According to DFT-r2SCAN, SrBa3Te2O9 (space group #164) has a states at the Fermi level of 0.010 per eV per atom.
According to DFT-r2SCAN, TcLa2LiO6 (space group #14) has an energy above hull of 0.0 meV/atom, a cohesive energy of 6.12 eV/atom and a density of 6.42 g/cm³.